First-principles data

TPSS gives tetragonal ordered Cs0.5K0.5CaSb (P4mm) (in the unit cell of CsKCa2Bi2) a calculated smallest direct gap of 1.635 eV.
DFT-r2SCAN predicts that V2Au3Zn (P4/mmm) (remark: not the ground state; doubtful) has a density of states within about 0.2 eV of the Fermi level of 0.862 states/eV per atom.
DFT-r2SCAN predicts that RhLiZnGa (Pm) (+2.25% uniaxial strain along [001], other dimensions held) has a mean distance to the nearest neighbour of 2.479 Å and a shortest distance from Rh to its first shell of neighbours of 2.512 Å.
DFT-r2SCAN gives trigonal Ba2Ag6In (P-3m1) a density of states within about 0.2 eV of the Fermi level of 0.430 states/eV per atom.